compound  case  theory  remark  spin-up minus spin-down s-electron count in the atomic PAW sphere [electrons]  l = 1 projected spin population in the atom's PAW augmentation sphere [electrons]  d-projected spin population within the atomic PAW sphere [electrons]
amorphous indium zinc oxide with an atomic In:Zn ratio of 1:5  Zn atom (neighbours O at 1.95, 1.96, 1.99 and 2.05 Å; nearest metal Zn at 2.82 Å; 4.84 Å from the defect) at an O vacancy with one H 3.3 Å away (charge 0; as H on metal; the missing O was bonded to 4 Zn; the metals nearest to the vacant site are In at 1.8 Å, Zn at 2.0 Å, Zn at 2.1 Å, In at 2.5 Å and Zn at 3.4 Å)  HSE06 on r2SCAN geometries  a learned potential made the glass; it may ionize in a larger cell; this form is never the stable one in HSE06  0.003  0.003  0.001